First-principles data

Within PET-OMAD-S (machine-learned potential), the (001) surface plane of La-Pt compound La5Pt2 [C2/c] (3.6 Å thick film) (remark: doubtful) is found to have a surface energy per unit area of 0.90 J m⁻².

La3ZrO [Pm-3m] was studied in HSE06, where its density of states N(E) averaged over approximately EF ± 0.4 eV equals 0.810 states/eV per atom.